Computed values

Pd$_2$Ga$_2$Al (space group P$\bar{3}$m1, #164), (10$\bar{1}$0) surface plane, 11.0 Å film by PET-OMat-S (machine-learned potential) -> E$_{surf}$ 1.2 J m⁻²
Pb$_4$SnS$_5$ (space group C2/m, #12), (110) surface plane, 7.8 Å film by HSE06 hybrid DFT -> E$_{surf}$ 0.3 J m⁻²
Sr2CaMg3 (space group P4/mmm), (110) surface, 5.7 Å film by HSE06 hybrid DFT (remark: doubtful: it includes the strain energy of another functional's geometry) -> E$_{surf}$ 0.5 J m⁻²
MgPt2Zn2Ga2 (space group R-3m), (11-20) surface, 4.3 Å film by r2SCAN+D3(BJ)-ATM (remark: doubtful: it includes the strain energy of another functional's geometry) -> E$_{surf}$ 1.2 J m⁻²
iridium (Ir) (space group P6$_3$/mmc, #194), (0001) surface plane, 11.1 Å film by r2SCAN+SOC -> E$_{surf}$ 2.5 J m⁻²
TaAl (space group P63/mmc), (10-10) surface, 12.6 Å film by PET-MAD-S 1.6 (machine-learned potential) -> E$_{surf}$ 1.9 J m⁻²
ScMoC$_2$ (space group P6$_3$/mmc, #194), (11$\bar{2}$0) surface plane, 4.7 Å film by r2SCAN meta-GGA -> E$_{surf}$ 2.8 J m⁻²
CsAuSe$_2$S (space group C2/c, #15), (001) surface plane, 10.6 Å film by HSE06 hybrid DFT -> E$_{surf}$ 0.1 J m⁻²
Ag$_2$SnSSe$_2$ (space group Cmc2$_1$, #36), (010) surface plane, 10.9 Å film by PET-MAD-S 1.6 (machine-learned potential) -> E$_{surf}$ 0.2 J m⁻²
AuGaS$_2$ (space group Cc, #9), (010) surface plane, 16.8 Å film by DFT-LDA (remark: doubtful: it includes the strain energy of another functional's geometry) -> E$_{surf}$ 0.5 J m⁻²
Ru$_3$Pt$_2$Ni (space group Cm, #8), (010) surface plane, 5.4 Å film by SevenNet-l3i5 (machine-learned potential) -> E$_{surf}$ 2.3 J m⁻²
Pd$_4$AgO$_8$ (space group C2/m, #12), (110) surface plane, 15.6 Å film by HSE12s (remark: doubtful: it includes the strain energy of another functional's geometry) -> E$_{surf}$ 0.7 J m⁻²
Y$_5$CuGa$_4$ (space group P4/mmm, #123), (101) surface plane, 13.7 Å film by PET-OMAD-S (machine-learned potential) -> E$_{surf}$ 1.2 J m⁻²
Co2PtNi2 (space group I4/mmm), (110) surface, 5.5 Å film by PET-OMat-S (machine-learned potential) -> E$_{surf}$ 2.3 J m⁻²
Mo$_2$CoB$_2$ (space group Immm, #71), (100) surface plane, 7.9 Å film by HSE06 hybrid DFT (remark: doubtful: it includes the strain energy of another functional's geometry) -> E$_{surf}$ 4.1 J m⁻²
Sr$_2$RuH$_6$ (space group Fm$\bar{3}$m, #225), (110) surface plane, 8.0 Å film by HSE06 hybrid DFT -> E$_{surf}$ 0.8 J m⁻²
Ba2CuZn (space group P63/mmc), (10-11) surface, 11.2 Å film by r2SCAN meta-GGA -> E$_{surf}$ 0.6 J m⁻²
Nb2VSi2 (space group P4/mbm), (101) surface, 12.4 Å film by HISS (remark: doubtful: it includes the strain energy of another functional's geometry) -> E$_{surf}$ 2.8 J m⁻²
NaBH4 (space group P42/nmc), (110) surface, 9.0 Å film by sX-LDA (remark: doubtful: it includes the strain energy of another functional's geometry) -> E$_{surf}$ 0.2 J m⁻²
TaNiSi (space group P$\bar{6}$2m, #189), (10$\bar{1}$0) surface plane, 10.6 Å film by DFT (PBEsol) -> E$_{surf}$ 3.0 J m⁻²
Na$_5$H$_4$F (space group C2/m, #12), (110) surface plane, 9.5 Å film by PET-MAD-S 1.6 (machine-learned potential) -> E$_{surf}$ 0.7 J m⁻²
LaPtPdGa$_2$ (space group P4/nmm, #129), (100) surface plane, 8.6 Å film by DFT (PBEsol) -> E$_{surf}$ 1.2 J m⁻²
Pd$_4$Cu$_5$ (space group I4/mmm, #139), (110) surface plane, 11.3 Å film by r2SCAN meta-GGA -> E$_{surf}$ 1.7 J m⁻²
HgGeSb$_2$ (space group I$\bar{4}$2d, #122), (110) surface plane, 9.0 Å film by DFT (PBEsol) -> E$_{surf}$ 0.4 J m⁻²
hexagonal K2UF6 (space group P-62m), (10-10) facet, 5.7 Å film by HISS (remark: doubtful: it includes the strain energy of another functional's geometry) -> E$_{surf}$ 0.3 J m⁻²
K2SnBr4 (space group C2/m), (001) surface, 15.7 Å film by DFT (PBEsol) -> E$_{surf}$ 0.1 J m⁻²
Ga$_2$Al$_3$ (space group R$\bar{3}$m, #166), (10$\bar{1}$1) surface plane, 5.0 Å film by vdW-DF-C09 (remark: doubtful: it includes the strain energy of another functional's geometry) -> E$_{surf}$ 1.0 J m⁻²
InAuNiSn (space group C2/m, #12), (010) surface plane, 10.3 Å film by r2SCAN+rVV10 -> E$_{surf}$ 1.3 J m⁻²
MgNiSi (space group Pnma, #62), (010) surface plane, 11.9 Å film by DFT (PBEsol) -> E$_{surf}$ 1.6 J m⁻²
PdBiTe (space group P213), (001) surface, 6.6 Å film by DFT (PBEsol) -> E$_{surf}$ 0.5 J m⁻²
ThCd$_2$ (space group P6/mmm, #191), (11$\bar{2}$0) surface plane, 10.0 Å film by r2SCAN+D3(BJ)-ATM -> E$_{surf}$ 1.2 J m⁻²
BaYNO (space group Pca21), (110) surface, 10.9 Å film by r2SCAN+rVV10 -> E$_{surf}$ 0.8 J m⁻²